Calculated properties

tetragonal Pd7ZnSb2 [No. 139] by r²SCAN -> plasma frequency 5.19 eV, rms Fermi velocity 7.15 ×10⁵ m/s, resistivity times mean free path 13.9 ×10⁻¹⁶ Ω m², lowest plasma frequency 4.66 eV, highest plasma frequency 6.11 eV, resistivity times mean free path along best axis 10.1 ×10⁻¹⁶ Ω m²
triclinic C13H14BrN3O2 [No. 2] by r2SCAN+rVV10 -> bulk modulus 14 GPa
monoclinic Tl2MgV3F12 [No. 12] by r2SCAN+U -> volume 16 Å³/atom
orthorhombic TbSnGe [No. 63] by r²SCAN -> colour CIELAB (L*) 76, colour CIELAB (a*) 2, colour CIELAB (b*) 3, colour CIELAB (C*) 4
NbCrGe [P-62m] by r²SCAN -> density 7.75 g/cm³
TiIrCu [Cmcm] by r²SCAN -> plasma frequency 3.65 eV, rms Fermi velocity 3.11 ×10⁵ m/s, resistivity times mean free path 13.5 ×10⁻¹⁶ Ω m², lowest plasma frequency 3.05 eV, highest plasma frequency 4.11 eV, resistivity times mean free path along best axis 12.2 ×10⁻¹⁶ Ω m²
hexagonal Rb3Bi by r2SCAN+rVV10 -> energy above hull 0.0 meV/atom, cohesive energy 1.74 eV/atom, density 3.84 g/cm³, formation energy with spin-orbit coupling -0.473 eV/atom [experiment: Rb3Bi (cubic, Fm-3m): density 4.27 g/cm³ (X-ray density)]
monoclinic CaScH5 [No. 15] by r²SCAN -> calculated band gap 1.5 eV
tetragonal FeNi14P [No. 123] by r²SCAN -> states at the Fermi level per eV per atom of its element (Fe 3d) 0.41, states at the Fermi level per eV per atom of its element (Ni 3d) 1.14, states at the Fermi level per eV per atom of its element (P 3p) 0.27
monoclinic Rb2Bi2PaS6 [No. 12] by r2SCAN+rVV10 -> site moments (Pa) 0.93 μB
monoclinic Li4Fe3Cr3Nb2O16 [No. 8] by r2SCAN+U -> mean Bader charge (Li) 0.90 e, mean Bader charge (Fe) 1.90 e, mean Bader charge (Cr) 1.86 e, mean Bader charge (Nb) 2.88 e, mean Bader charge (O) -1.29 e
LiAgGeO3 [Pnma] by r²SCAN -> energy above hull 61 meV/atom, cohesive energy 4.31 eV/atom, density 6.01 g/cm³
orthorhombic BaCuSb2 [No. 63] by r2SCAN+rVV10 -> elastic constant (C11) 74.0 GPa, elastic constant (C12) 36.2 GPa, elastic constant (C13) 49.1 GPa, elastic constant (C22) 103 GPa, elastic constant (C23) 28.6 GPa, elastic constant (C33) 91.4 GPa
monoclinic Tl2WBr4Cl2 [No. 12] by r2SCAN+U+rVV10 -> calculated least direct gap 1.56 eV, calculated band gap with spin-orbit coupling 1.24 eV
rhombohedral Ag3TeS3I [No. 160] by r2SCAN+rVV10 -> electron density of states mass 0.28 m_e, effective density of conduction states at 300 K 3.7e+18 per cm³, distance to the next conduction band 0.46 eV, hole mass 4.6 m_e, hole density of states mass 11 m_e, effective density of valence states at 300 K 8.6e+20 per cm³
ScHf2ZnN [P4/mmm] by r²SCAN -> permittivity at 633 nm (ε1) 8.2, permittivity at 633 nm (ε2) 18
trigonal TlPbScCl6 [No. 163] by r2SCAN+rVV10 shifted to the HSE06 gap -> onset of direct absorption at 1 per μm 4.55 eV, calculated onset above band gap 0.07 eV, onset of direct absorption at 10 per μm 4.73 eV, direct absorption at 589 nm 0.00 per μm, efficiency of an ideal solar cell 0.5 μm thick by direct absorption 0.0 %
BaRu2Si2 [Fddd] by r²SCAN -> states at the Fermi level 0.24 per eV per atom
rhombohedral KNa2SbBr6 [No. 146] by r2SCAN+rVV10 -> energy above hull 35 meV/atom, cohesive energy 2.85 eV/atom, density 3.53 g/cm³, formation energy with spin-orbit coupling -1.357 eV/atom
Ti2Pt3Cu2 [C2/m] by r²SCAN -> volume 14 Å³/atom
YbNiB4 [Pbam] by r²SCAN -> states at the Fermi level 0.34 per eV per atom
C23H34O3 [P1] by HSE -> calculated band gap 4.7 eV
Ag5Zn3 [Cmmm] by r²SCAN -> nearest neighbours (Ag–Zn) 2.68 Å, nearest neighbours (Ag–Ag) 2.80 Å
Ni8Ga2Sb [C2/m] by r²SCAN -> interband ε2 (3 eV) 8.9, interband ε2 (5 eV) 9.5